At the r2SCAN+rVV10 level, the band of the bend of CH bonded to two C and Ru (the 2nd highest in wavenumber of 6 such; one mode per cell) at the reacting site after the step Si-H* + RuCp2 → Si-Ru(C5H5)* + CpH on Si(100)-(2×1), with one H on each dimer atom (1.2 nm² cell) (remark: not checked against measurements; this method's intensities are noisy on Si and Ge, and weak ones by twofold or more; the product may have lower forms) shows an IR intensity per cell with the field normal to the surface of 0.1 km/mol.

At the PBEsol level, the band of the antisymmetric Si-O stretch of O bonded to two Si (one mode per cell) at the reacting site after the step O-H* + Si(nPr)(OMe)3 → O-Si(nPr)(OMe)2* + MeOH on α-cristobalite SiO2(101) with 4.9 single silanols per nm² (1.6 nm² cell) (remark: not checked against measurements; the product may have lower forms; rough, from few k-points) shows a sum of the two in-plane components of the infrared intensity per cell of 19 km/mol.